Computed values

crystal; system; functional; remark; result
Si0.5Ge0.5(100) with OH on each dimer's Si and H on its Ge, on alternate sides of the row; MoCl5 adsorbed, 1.22 nm² supercell; transition-state theory on optB88-vdW//r2SCAN+rVV10; "not checked against measurements; one random arrangement of the alloy"; "Arrhenius E_des for intact molecular desorption at 250 °C 1.59 eV; 150 °C rate constant for desorption as the intact molecule, as log10(k/s⁻¹) -1.7; 250 °C rate constant for desorption as the intact molecule, as log10(k/s⁻¹) 2.0; 350 °C rate constant for desorption as the intact molecule, as log10(k/s⁻¹) 4.4; 450 °C rate constant for desorption as the intact molecule, as log10(k/s⁻¹) 6.2"
wurtzite CoO(0001) with 5.7 bridging OH per nm² (a model of native cobalt oxide); "reaction MoO2Cl2 → MoO2Cl* + Cl* at a full inhibitor layer of aniline (bound by aniline + OH* → C6H6N* + H2O; 3.6 per nm²), 10 Pa gas pressure, 1.40 nm² cell"; transition-state theory on r2SCAN+rVV10; "not checked against measurements; a higher saddle may lie on the way; from a constrained structure, not a true saddle; the product can fall back, so it assumes a further step that takes 1 s; with estimated vibrations"; "log10 of the net turnover frequency in s⁻¹ at 250 °C, neglecting competing reactions -0.8; log10 of the net turnover frequency in s⁻¹ at 400 °C, neglecting competing reactions -0.5; log10 of the net turnover frequency in s⁻¹ at 550 °C, neglecting competing reactions -2.1"
bare Cu(111); "reaction HfCl4 → HfCl3* + Cl* at a full inhibitor layer of butanoic acid (bound by nPrCOOH → C4H7O2* + ½ H2; 6.1 per nm²), less one molecule per cell,, 1.48 nm² cell, gas at 10 Pa"; transition-state theory on optB88-vdW//r2SCAN+rVV10; "not checked against measurements; from a constrained structure, not a true saddle; the inhibitors move aside, over an unknown barrier; the top may be a constrained point on the way into the layer; with estimated vibrations"; "log10 of the net turnover frequency in s⁻¹ at 150 °C, neglecting competing reactions -6.4; log10 of the net turnover frequency in s⁻¹ at 250 °C, neglecting competing reactions -5.3; log10 of the net turnover frequency in s⁻¹ at 350 °C, neglecting competing reactions -4.5"
amorphous MoO3 with 4.1 OH/nm² (model of the native oxide on Mo); reaction Mo(C6H6)2 → Mo(C6H6)* + C6H6, 1.46 nm² supercell; optB88-vdW//r2SCAN+rVV10; "r2SCAN+rVV10 missed its lab check on barriers; a higher saddle may lie on the way; a lower path may exist; from a constrained structure, not a true saddle; its electronic state is in doubt; one patch of a glass that a learned potential made; other bonds change too; the path was followed in a higher electronic state"; activation energy from the adsorbed state 1.09 eV
O-terminated TiN(111) with 1 ML O on the sites of the next N layer and H on 1/3 of the O atoms; tetrakis(tert-butoxo)hafnium adsorbed, 1.62 nm² supercell; RPBE//r2SCAN+rVV10; "not checked against measurements; a lower, reacted state exists"; molecular adsorption energy, E(surface + molecule) − E(surface) − E(molecule) 1.98 eV
a-HfO2 with a surface OH coverage of 6.7 per nm²; reaction O-H* + Y(MeCp)3 → O-Y(MeCp)2* + MeCpH (Y(MeCp)3 = tris(methylcyclopentadienyl)yttrium), 1.19 nm² supercell; r2SCAN+rVV10; "this method missed its lab check on barriers; a lower path may exist; crowded by its periodic images; one patch of a glass that a learned potential made"; activation energy from the adsorbed state 0.66 eV
2×1 reconstruction of Si(100) with one OH and one H coadsorbed on each dimer and OH at the same end of every dimer in a row; "reaction Si-H* + RuCp2 → Si-Ru(C5H5)* + CpH (with further changes of bonds; RuCp2 = bis(cyclopentadienyl)ruthenium), 1.18 nm² supercell"; optB88-vdW//r2SCAN+rVV10; "not checked against measurements; the gaseous product is hardly bound there"; reaction energy before product desorption, relative to the separated reactants 1.13 eV
(101) face of α-cristobalite (SiO2) bearing 4.9 silicon–hydrogen bonds per square nanometer; "reaction HfCp(NMe2)3 → Hf(C5H5)(NMe2)2* + NMe2* (opening one of the surface's Si-O bonds; HfCp(NMe2)3 = (cyclopentadienyl)tris(dimethylamido)hafnium), 10 Pa gas pressure, 1.63 nm² cell"; transition-state theory on ωB97M-V//r2SCAN+rVV10; "r2SCAN+rVV10 missed its lab check on sticking probabilities; a lower path may exist; with estimated vibrations"; "log10 of the net turnover frequency in s⁻¹ at 150 °C, neglecting competing reactions -27.9; log10 of the net turnover frequency in s⁻¹ at 250 °C, neglecting competing reactions -23.4; log10 of the net turnover frequency in s⁻¹ at 350 °C, neglecting competing reactions -20.4; log10 of the net turnover frequency in s⁻¹ at 450 °C, neglecting competing reactions -18.1"
β-Si3N4(0001) with 6.0 OH and 6.0 NH per nm², carrying the product of Ru(chd)(CO)3 → Ru(chd)(CO)2* + CO; H2 adsorbed, 1.50 nm² supercell; r2SCAN+rVV10; "the reference surface relaxed to a lower form; the slab has a lower form"; "adsorption-induced change in cell dipole moment, positive with the positive end outward 0.01 e Å; zero-point energy (ZPE) contribution to the adsorption energy 0.06 eV; harmonic ΔS of adsorption at 250 °C and 1 bar -75 J/(mol K)"
TiC (100), bare; "reaction Ru(EtCp)2 → C14H17Ru* + H* (by C-H scission; Ru(EtCp)2 = bis(ethylcyclopentadienyl)ruthenium), 1.21 nm² supercell"; optB88-vdW//r2SCAN+rVV10; not checked against measurements; reaction energy before product desorption, relative to the separated reactants -0.25 eV
amorphous Al2O3 with no terminating surface groups; "reaction Ru(tmm)(CO)3 → Ru(tmm)(CO)2* + CO (Ru(tmm)(CO)3 = tricarbonyl(trimethylenemethane)ruthenium) at a full inhibitor layer of aniline (bound by aniline → C6H6N* + H*; 2.7 per nm²), less one molecule per cell,, 1.11 nm² supercell"; r2SCAN+rVV10; "not checked against measurements; one patch of a glass that a learned potential made"; "reaction energy before product desorption, relative to the separated reactants 0.92 eV; ΔEr for non-interacting reactants going to non-interacting products 0.68 eV"
hydroxylated monoclinic ZrO2(-111), with 4.5 bridging OH per nm², carrying the product of O-H* + Ru(EtCp)(NC4H4) → O-Ru(EtCp)* + pyrrole; H2 adsorbed, 1.33 nm² supercell; ωB97M-V//r2SCAN+rVV10; "not checked against measurements; the precursor's own reaction is doubtful"; molecular adsorption energy, E(surface + molecule) − E(surface) − E(molecule) -0.21 eV
clean Ru(0001); "reaction HfI4 → HfI4* (between the inhibitors) at a full inhibitor layer of 3-hexyne (bound by hexyne → C6H9* + ½ H2; 3.2 per nm²), less one molecule per cell,, 10 Pa gas pressure, 1.57 nm² cell"; transition-state theory on optB88-vdW//r2SCAN+rVV10; "not checked against measurements; from a constrained structure, not a true saddle; the inhibitors move aside, over an unknown barrier; the top may be a constrained point on the way into the layer; with estimated vibrations"; Arrhenius activation energy at 250 °C, relative to the adsorbed state 0.46 eV
clean W(110); "bis(diethylamino)silane adsorbed on a full inhibitor layer of butanethiol (bound by BuSH → C4H9S* + ½ H2; 6.1 per nm²), 10 Pa gas pressure, 1.48 nm² cell"; transition-state theory on optB88-vdW//r2SCAN+rVV10; "not checked against measurements; with estimated vibrations"; log10 of the fractional coverage of physisorbed or chemisorbed intact molecules in equilibrium with the gas at 250 °C, not counting reactions -9.4
amorphous TiO2 with 4.1 OH per nm², carrying the product of O-H* + Ru(C6H6)(chd) → O-Ru(C6H6)(chd·H)*; reaction Ru(C6H6)(chd·H)* + H2 → RuH(C6H6)* + chd·H2, 1.46 nm² cell, gas at 10 Pa; transition-state theory on HSE06-D3(BJ)//r2SCAN+rVV10; "not checked against measurements; a lower path may exist; one patch of a glass that a learned potential made"; "Arrhenius activation energy at 250 °C, relative to the adsorbed state 1.07 eV; lg(k/s⁻¹) for the reaction starting from the adsorbed state, 250 °C 2.7; log kb (base 10, backward reaction, s⁻¹) at 250 °C 7.5; log10 γ (γ = reaction probability per collision) at 250 °C -9.9"
clean (111) face of CoSi2 exposing a Si-Co-Si triple layer; "reaction [C4H9S]* + HfCl4 → Cl* + [C4H9S]HfCl3 at a full inhibitor layer of butanethiol (bound by BuSH → C4H9S* + H*; 3.6 per nm²), 1.10 nm² supercell"; rev-vdW-DF2//r2SCAN+rVV10; not checked against measurements; ΔEr for non-interacting reactants going to non-interacting products 0.77 eV